1. bare Cu(111), surface Cu atom (bonded to 9 Cu, and to O of the adsorbate; 0.1 Å above the adsorbate-free surface's top heavy atom; one of 2 alike) beside the adsorbed product of the step OH* → O* + H* (earlier: OH is adsorbed alone), coverage 1.14 per nm²: PBEsol ΔSCF on r2SCAN+rVV10 geometries (remark: the product may have lower forms) binding energy of the Cu 2p3/2 photoemission line (zero at the Fermi level, calibrated using one measured line) 932.44 eV, Cu 2p3/2 CLS relative to the substrate component -0.38 eV
2. clean (111) surface of Cu2O, surface Cu atom (bonded to O, and to O of the adsorbate; 0.6 Å below the adsorbate-free surface's top heavy atom) beside intact adsorbed iPrOH, coverage 0.81 × 10¹⁴ cm⁻²: HSE06 ΔSCF on r2SCAN+rVV10 geometries (remark: its lab check passed, but had no case like this; another termination may be more stable; the surface is metastable, as it has a lower form; includes a rearrangement of the slab; its calibration, in a metal, may not carry over; less sure for a transition metal in a compound) BE(Cu 2p3/2) relative to E_vac of the surface prior to adsorption (single-line experimental calibration) 937.77 eV